crystal; functional; remark; E [GPa]; average bond length d_avg [Å]; formation energy relative to the pure elements [eV/atom]; p [GPa]
a-C42H29Si29 (2.321 g/cc); r2SCAN+rVV10; a learned potential made the glass; 187; 1.869; 0.0533; -0.63
a-Si62B5C23N10 (at.%, 2.664 g/cc); r2SCAN+rVV10; a learned potential made the glass; 185; 2.031; 0.0580; -2.3